Compound & Space group & Case & Theory & Result \\
\hline
CdUO4 (cadmium monouranate) & Cmmm, orthorhombic & temperature: 300 & Boltzmann equation in PET-OMat, on a structure that the potential relaxed and DFT didn't & average lattice thermal conductivity at 300 K from the Boltzmann transport equation with a machine-learned potential 7.53 W/m-K; κ_L along the highest-κ_L direction (BTE, MLIP, 300 K) 11.64 W/m-K; smallest principal value of the MLIP-based BTE lattice thermal conductivity tensor at 300 K 4.11 W/m-K; max-to-min anisotropy ratio of the phonon thermal conductivity at 300 K from BTE calculations with a machine-learned force field 2.83; mean phonon thermal conductivity κ_ph at 300 K for isotopically pure material (Boltzmann transport, machine-learned force field) 7.56 W/m-K; average phonon linewidth as a percentage of frequency at 300 K from a BTE calculation with a machine learning potential (MLP) 2.9 % \\
CdP2SrZn & P2_1/m, monoclinic & - & DD-r2SCANH with spin-orbit coupling & calculated band gap E_g 1.51 eV \\
BaIn2O6Po & R3, rhombohedral & - & HSE06 & net magnetic moment μ 0.00 μB per atom \\
BF5Pb & Cm, monoclinic & - & r2SCAN & atomic volume 14.1 Å³ per atom \\
CLi2O2Ti2 & R-3m, rhombohedral & - & r2SCAN & atomic volume 9.0 Å³ per atom \\
Cl4GeI & P-1, triclinic & - & optB86b-vdW & atomic volume 32.0 Å³ per atom \\
CSc3Zn & Pm-3m, cubic & wavelength: 633, thickness: 10 & r2SCAN & minimum plasma frequency over polarization directions 2.36 eV; optical reflectivity at a wavelength of 633 nm 38 %; Q_LSP (−ε′/ε″) at 633 nm 0.00; L* 73; CIELAB a* -4; b* -11 \\
H3Li4 & P-3m1, trigonal & - & r2SCAN & photon-energy span of the optically clear window above the lowest-lying plasmon mode 2.58 eV; width of the photon-energy interval showing hyperbolic behaviour 1.71 eV; C*_ab 49; L* 47; CIELAB a* 45; b* 21 \\
PtSi3Y & I4mm, tetragonal & - & PBEsol & density 7.18 g/cc; DOS(E_F) 0.32 per eV per atom \\
KZr2Te3 & P-6m2 & - & r2SCAN+rVV10 & calculated band gap E_g 0.00 eV \\
CdLiMg & I4mm, tetragonal & - & r2SCAN & flat-surface solar absorptance 25 %; Q_LSP (−ε′/ε″) at 350 nm 2.17; optical reflectivity at a wavelength of 350 nm 78 %; luminous transmittance in daylight (10 nm film) 17 %; variation of reflectance R with polarisation at 350 nm 1 points \\
CrF6Li3 & R3, rhombohedral & - & harmonic phonons (r2SCAN+U, with PBEsol+U's Born charges) & r2SCAN+U frequency of the lowest zone-center optical mode (imaginary reported as negative) 159 cm⁻¹; r2SCAN+U maximum zone-center phonon frequency without the nonanalytic correction 549 cm⁻¹; min ω_ph(q) over cell-doubling q (r2SCAN+U, < 0 if imaginary) 80 cm⁻¹; lowest phonon frequency ω_min in r2SCAN+U (negative if imaginary, otherwise set to 0) 0 cm⁻¹; maximum phonon frequency ω_max calculated with r²SCAN+U 658 cm⁻¹; average phonon frequency (r2SCAN+U) 326 cm⁻¹ \\